First-principles data

monoclinic Cs3RhClF5 (space group P21/m, No. 11) by r2SCAN+rVV10 → density ρ 4.65 g/cc, formation energy ΔEcp relative to the most competing phases 4 meV/atom, cohesive energy (E_coh) 3.90 eV atom⁻¹
tetragonal LaTc2P2 (space group I4/mmm, No. 139) by r²SCAN → density ρ 7.38 g/cc, formation energy ΔEcp relative to the most competing phases 2 meV/atom, cohesive energy (E_coh) 5.67 eV atom⁻¹, total density of states (TDOS) at EF 0.46 per eV per atom